Calculated properties

HfRh (Pm-3m) by r2SCAN -> net spin moment 0.0 μB/atom
SrTi(AsO$_4$)$_2$ (C2/m, monoclinic) by r2SCAN -> net spin moment 0.0 μB/atom
Mg$_2$HgTe$_3$ (Imm2, orthorhombic) by r2SCAN -> net spin moment 0.0 μB/atom
Y$_2$VO$_5$ (C2/c, monoclinic) by r²SCAN+U (remark: the magnetic order is undecided) -> net spin moment 0.1 μB/atom
cubic NdCu3Ga4O12 (Im-3, No. 204) by r²SCAN+U (remark: 4f moments left out) -> net spin moment 0.0 μB/atom
BaSnSb$_2$ (Pnma, orthorhombic) by r²SCAN+rVV10 -> net spin moment 0.0 μB/atom
Sc(NH$_3$)Br$_3$ (P$\bar{1}$, triclinic) by r2SCAN -> net spin moment 0.0 μB/atom
CrPS$_3$ (C2/m, monoclinic) by r²SCAN+rVV10 -> net spin moment 0.6 μB/atom
HfRh$_2$ (Pnma, orthorhombic) by r2SCAN -> net spin moment 0.0 μB/atom
ScHfN2 (I41/amd) by r2SCAN -> net spin moment 0.0 μB/atom
KScH$_2$As$_2$O$_8$ (C2/c, monoclinic) by r²SCAN+rVV10 -> net spin moment 0.0 μB/atom
BaSnF6 (R-3) by r²SCAN+rVV10 -> net spin moment 0.0 μB/atom
TiNb$_4$In (C2/m, monoclinic) by r2SCAN (remark: the magnetic order is undecided) -> net spin moment 0.0 μB/atom
Cu2MgSiS4 (I-42m) by r²SCAN+rVV10 -> net spin moment 0.0 μB/atom
Ca$_4$Ta$_2$O$_9$ (P$\bar{3}$c1, trigonal) by r²SCAN+rVV10 -> net spin moment 0.0 μB/atom
HfSbTe (Immm, orthorhombic) by r2SCAN -> net spin moment 0.0 μB/atom
TlCu$_5$V$_3$O$_{13}$ (P$\bar{1}$, triclinic) by r²SCAN+U (remark: the magnetic order is undecided) -> net spin moment 0.0 μB/atom
YNi2B2C (I4/mmm) by PBEsol -> net spin moment 0.0 μB/atom
SnGe2O6 (C2/c) by r2SCAN -> net spin moment 0.0 μB/atom
InS (R3m, rhombohedral) by HSE06+D3 -> net spin moment 0.0 μB/atom
BaY2PtO5 (P4/mbm) by r2SCAN -> net spin moment 0.0 μB/atom
LiScW$_2$O$_8$ (C2/c, monoclinic) by r²SCAN+rVV10 -> net spin moment 0.0 μB/atom
hexagonal KZn4SbO7 (P6_3mc, No. 186) by r2SCAN -> net spin moment 0.0 μB/atom
SmMoO$_4$Cl (C2/m, monoclinic) by r2SCAN (remark: 4f moments left out) -> net spin moment 0.0 μB/atom
Au3In2 (P-3m1) by r2SCAN -> net spin moment 0.0 μB/atom
BaSrPb$_2$O$_6$ (Pmc2$_1$, orthorhombic) by r2SCAN -> net spin moment 0.0 μB/atom
PdS$_2$Cl$_6$ (P$\bar{1}$, triclinic) by rev-vdW-DF2 -> net spin moment 0.0 μB/atom
Ag2HgSiTe2Se2 (C2) by r²SCAN+rVV10 -> net spin moment 0.0 μB/atom
Sc3SbSe2 (C2/c) by r2SCAN -> net spin moment 0.0 μB/atom
NiCoAs$_2$S$_2$ (P2$_1$, monoclinic) by r2SCAN -> net spin moment 0.2 μB/atom
NaTl$_3$Th$_2$Te$_6$ (C2/m, monoclinic) by r²SCAN+rVV10 -> net spin moment 0.0 μB/atom
Zr3SiO (Cmcm) by r2SCAN -> net spin moment 0.0 μB/atom